Computed values

[HSE06 at r2SCAN's lattice] ordered Hf0.5Zr0.5O2 (space group Pc), Si–Mg defect pair (Si_Hf–Mg_Hf), C1-symmetric defect in the -2 charge state, polar orthorhombic host with alternating hafnium and zirconium (001) planes: average Si–O bond length over 3 bonds to the defect Si = 1.630 Å
[HSE06 at r2SCAN's lattice] monoclinic ZrO2 (space group P21/c), Hf on Zr's site next to Si on Zr's site, charge 0, C1 symmetry (remark: the structure may be metastable in r2SCAN): average Si–O bond length over 3 bonds to the defect Si = 1.651 Å